Calculated properties

tetragonal NaLiCa$_{2}$Tl$_{2}$Sn$_{2}$ in P-4m2, tetragonal by PET-MAD-S 1.6 (machine-learned potential) => mixing enthalpy with respect to F-43m NaCaTlSn and F-43m LiCaTlSn -1.294 meV atom⁻¹
cubic Na$_{3}$LiCa$_{4}$Tl$_{4}$Sn$_{4}$ in P-43m, cubic by hybrid DFT (HSE06) (remark: doubtful: the k-mesh, or the interpolation on it, may be too coarse) => mixing enthalpy with respect to F-43m NaCaTlSn and F-43m LiCaTlSn -3.634 meV atom⁻¹